Calculated properties

crystal; symmetry; method; remark; energy relative to the diamond cubic phase [meV per atom]
hcp Sn; P63/mmc; SevenNet-0 (machine-learned potential); doubtful: it includes the strain energy of another functional's geometry; 29.46